First-principles data

Task: estimate the DFT (r2SCAN) result for TiPtCu [#107].
Answer: reflectivity for light of wavelength 450 nm 51 %, reflectivity for light of wavelength 550 nm 43 %, reflectivity for light of wavelength 633 nm 45 % and reflectivity for light of wavelength 650 nm 46 %

Q: What does DFT (r2SCAN) give for Pt₄Ge₃Si [#6]?
A: The reflectivity for light of wavelength 450 nm is 54 %, the reflectivity for light of wavelength 550 nm is 47 %, the reflectivity for light of wavelength 633 nm is 47 % and the reflectivity for light of wavelength 650 nm is 47 %.

Q: What does DFT (r2SCAN) give for NiIr3 [Imm2]?
A: The reflectivity for light of wavelength 450 nm is 66 %, the reflectivity for light of wavelength 550 nm is 67 %, the reflectivity for light of wavelength 633 nm is 69 % and the reflectivity for light of wavelength 650 nm is 69 %.

Task: estimate the DFT (r2SCAN) result for Rb₃Cu₈Se₆ [#12].
Answer: reflectivity for light of wavelength 450 nm 23 %, reflectivity for light of wavelength 550 nm 25 %, reflectivity for light of wavelength 633 nm 24 % and reflectivity for light of wavelength 650 nm 24 %

Q: What does DFT (r2SCAN) give for ScCoNiP₂ [#119]?
A: The reflectivity for light of wavelength 450 nm is 48 %, the reflectivity for light of wavelength 550 nm is 48 %, the reflectivity for light of wavelength 633 nm is 55 % and the reflectivity for light of wavelength 650 nm is 55 %.

Q: What does DFT (r2SCAN) give for Pt₂Ge₃ [#167]?
A: The reflectivity for light of wavelength 450 nm is 51 %, the reflectivity for light of wavelength 550 nm is 57 %, the reflectivity for light of wavelength 633 nm is 56 % and the reflectivity for light of wavelength 650 nm is 56 %.

Q: What does DFT (r2SCAN) give for Ce₃Ni₆Si₂ [#229]?
A: The reflectivity for light of wavelength 450 nm is 56 %, the reflectivity for light of wavelength 550 nm is 56 %, the reflectivity for light of wavelength 633 nm is 63 % and the reflectivity for light of wavelength 650 nm is 63 %.

Q: What does DFT (r2SCAN) give for HfNb₅Mo₄ [#123]?
A: The reflectivity for light of wavelength 450 nm is 58 %, the reflectivity for light of wavelength 550 nm is 59 %, the reflectivity for light of wavelength 633 nm is 59 % and the reflectivity for light of wavelength 650 nm is 59 %.

Q: What does DFT (r2SCAN) give for Nb₈Sn₂Ge [#12]?
A: The reflectivity for light of wavelength 450 nm is 52 %, the reflectivity for light of wavelength 550 nm is 55 %, the reflectivity for light of wavelength 633 nm is 57 % and the reflectivity for light of wavelength 650 nm is 57 %.

Task: estimate the DFT (r2SCAN) result for La2RhGa [P21/m].
Answer: reflectivity for light of wavelength 450 nm 49 %, reflectivity for light of wavelength 550 nm 48 %, reflectivity for light of wavelength 633 nm 53 % and reflectivity for light of wavelength 650 nm 54 %

Q: What does DFT (r2SCAN) give for Y₄Ir₂Au [#166]?
A: The reflectivity for light of wavelength 450 nm is 41 %, the reflectivity for light of wavelength 550 nm is 49 %, the reflectivity for light of wavelength 633 nm is 52 % and the reflectivity for light of wavelength 650 nm is 51 %.

Task: estimate the DFT (r2SCAN) result for WAs₂ (tungsten diarsenide) [#12].
Answer: reflectivity for light of wavelength 450 nm 45 %, reflectivity for light of wavelength 550 nm 45 %, reflectivity for light of wavelength 633 nm 45 % and reflectivity for light of wavelength 650 nm 45 %

Task: estimate the DFT (r2SCAN) result for TmCu4Al8 [I4/mmm].
Answer: reflectivity for light of wavelength 450 nm 67 %, reflectivity for light of wavelength 550 nm 65 %, reflectivity for light of wavelength 633 nm 64 % and reflectivity for light of wavelength 650 nm 64 %

Task: estimate the DFT (r2SCAN) result for PtInGa4 [P21/m].
Answer: reflectivity for light of wavelength 450 nm 73 %, reflectivity for light of wavelength 550 nm 73 %, reflectivity for light of wavelength 633 nm 74 % and reflectivity for light of wavelength 650 nm 74 %

Q: What does DFT (r2SCAN) give for Sc₆NS₅ [#12]?
A: The reflectivity for light of wavelength 450 nm is 13 %, the reflectivity for light of wavelength 550 nm is 39 %, the reflectivity for light of wavelength 633 nm is 54 % and the reflectivity for light of wavelength 650 nm is 56 %.

Q: What does DFT (r2SCAN) give for CsCl-type MgAu?
A: The reflectivity for light of wavelength 450 nm is 88 %, the reflectivity for light of wavelength 550 nm is 88 %, the reflectivity for light of wavelength 633 nm is 87 % and the reflectivity for light of wavelength 650 nm is 87 %.